Computed values

According to r²SCAN+rVV10, the Pm-3m ZrRu (110)/P6₃mc aluminum nitride (10-10) interface has a shortest distance across of 2.20 Å and an interface dipole of 0.271 eV.
At the r²SCAN+rVV10 level, Fm-3m Pt(110) on P-3m1 CaI2(0001) shows a shortest distance across of 2.63 Å and an interface dipole of 1.15 eV.
According to HSE06+SOC, the interface of Ga₀.₁₂₅In₀.₈₇₅As with In₀.₅Al₀.₃₇₅Ga₀.₁₂₅As, pseudomorphic on In₀.₆₂₅Al₀.₃₇₅As(001) has an electron barrier from the first layer into the second of 0.503 eV, a hole barrier from the first layer into the second of 0.251 eV, a calculated first layer's gap of 0.362 eV and a calculated second layer's gap of 1.12 eV.
According to r²SCAN+rVV10 with HSE06 band edges, Cmcm Hf₃AlN (010) on a Fd-3m carbon (111) substrate, lattice match 2 (remark: this method failed a lab check: a barrier's change between two metals on one substrate) has an electron barrier of 4.17 eV and a hole barrier of 1.13 eV.
According to r²SCAN+rVV10, the P4/nmm bismuth oxychloride (001)/Fm-3m barium telluride (100) interface has a work of separation of 0.260 J/m², a shortest distance across of 3.27 Å and an interface dipole of 0.0994 eV.
At the r²SCAN+rVV10 level, the Pm-3m NdZn (111)/Fm-3m cadmium fluoride (111) interface, lattice match 2 shows a shortest distance across of 2.03 Å and an interface dipole of -2.12 eV.
According to r²SCAN+rVV10, the P-3m1 zirconium ditelluride (0001)/I4/mmm tin(IV) fluoride (001) interface (remark: this method failed a lab check: work of separation) has a work of separation of 0.217 J/m².
At the r²SCAN+rVV10 with HSE06 band edges level, the I-42d copper aluminum diselenide (101)/R3m molybdenum disulfide (0001) heterojunction shows a valence offset (film less substrate) of 0.180 eV and a conduction offset (film less substrate) of 1.08 eV.
According to r²SCAN+rVV10 with HSE06 band edges, the Fm-3m sodium chloride (100)/R-3m Sr₃P₂O₈ (0001) heterojunction has a valence offset (film less substrate) of -0.839 eV and a conduction offset (film less substrate) of -1.69 eV.
According to HSE06+SOC, the interface of Ge₀.₆₂₅Si₀.₃₇₅ with silicon, pseudomorphic on Si₀.₈₇₅Ge₀.₁₂₅(001) has an electron barrier from the first layer into the second of -0.304 eV, a hole barrier from the first layer into the second of 0.598 eV, a calculated first layer's gap of 0.754 eV and a calculated second layer's gap of 1.05 eV.
At the r²SCAN+rVV10 with HSE06 band edges level, P6₃/mmc titanium (0001) on a Pna2₁ zinc silicon nitride (120) substrate (remark: this method failed a lab check: a barrier's change between two metals on one substrate) shows an electron barrier of 2.22 eV and a hole barrier of 2.66 eV.
According to HSE06+SOC, AlAs0.875P0.125/Ge on ZnSe0.9375Te0.0625(110) (remark: this method failed a lab check: barrier for electrons) has an electron barrier from the first layer into the second of -0.0300 eV.